Simulation summary

Y3Al in Pm-3m | HSE12s | calculated bandgap energy: 0.00 eV
Ga3P2Sb in I-4m2, at 1.5 GPa | r2SCAN meta-GGA | relative change in volume ΔV/V0: -1.923 %